{"formula": "NiAg2Zn5", "sg": "I4/mmm", "case": "(100) surface, 8.0 Å film", "xc": "DFT (PBEsol)", "work function [eV]": 4.32}
{"formula": "Sc8C2O", "sg": "C2/m", "case": "(110) surface, 5.6 Å film", "xc": "hybrid DFT (HSE06)", "work function [eV]": 3.00}